DFT results

* amorphous InGaZnO4 quenched at 270 K/ps, O atom (bonded to 2 In and 1 Zn; 3.24 Å from the defect) at interstitial H (charge -1; as H on metal; nearest metals Zn at 1.6 Å, In at 2.1 Å, Ga at 2.3 Å, Ga at 2.9 Å and Ga at 3.0 Å): r²SCAN (remark: such values missed their lab check; a learned potential made the glass; usually not the lowest form at this charge) C_Q (e²qQ/h) of ¹⁷O 4.56 MHz, η (EFG) 0.38